Computed values

## unsupported 6-cation-layer Hf<sub>0.5</sub>Zr<sub>0.5</sub>O<sub>2</sub> (001) slab cleaved from the monoclinic P21/c phase, alternating Hf and Zr planes, 4 H<sub>2</sub>O adsorbed per 27 Å² cell on each surface
one-shot HSE06 on r2SCAN+rVV10 orbitals and geometries results
remark: not checked against measurements; some molecules are loosely bound and turn easily; sensitive to the arrangement of H; the k-mesh can miss a band edge
bulk-based EA of the surface with the lower E<sub>vac</sub>: 1.92 eV

## a free-standing (112) film of 8 cation layers cut from tetragonal (P42/nmc) HfO2, indexed on a 3.6 × 3.6 × 5.2 Å cell, with 1 NH3 taken up on each face per 36 Å² cell
r2SCAN+rVV10 results
remark: not checked against measurements; it may have no barrier to the lower form; sensitive to the arrangement of H; only metastable; the k-mesh can miss a band edge
electron affinity (E<sub>vac</sub> − bulk E<sub>C</sub>), higher-E<sub>vac</sub> face: 2.29 eV
bulk-based EA of the surface with the lower E<sub>vac</sub>: 2.22 eV

## a free-standing (001) film of 6 cation layers cut from antipolar orthorhombic (Pbca) ZrO2, indexed on a 10.1 × 5.3 × 5.1 Å cell, with 2 × (O replaced by NH) on each face per 53 Å² cell
r2SCAN+rVV10 results
remark: not checked against measurements; sensitive to the arrangement of H; the k-mesh can miss a band edge
χ (bulk CBM, two-surface average): 2.72 eV